First-principles data

With r2SCAN meta-GGA, we obtain for BaSe2S [P21] a bulk modulus of 35 GPa.